Measurements on As2Se1.5S1.5 (amorphous) find a density of 3.92 g/cm³. We ran r2SCAN+rVV10 on ordered As2Se1.5S1.5 in Cm and found that its density is 4.51 g/cm³, its energy relative to competing phases is 42 meV/atom and its energy of cohesion is 3.08 eV atom⁻¹. When La4LuON4 in C2/m is calculated with r2SCAN+rVV10, the heat of formation is -2.0 eV atom⁻¹. We ran r2SCAN+rVV10 on Ba4Nd4Cd4OF in I-4 and found that its heat of formation is -1.0 eV atom⁻¹. We ran r²SCAN on Sc4Hf4Hg3PbB12 in P3m1 and found that its net magnetic moment μ is 0.0 μB per atom.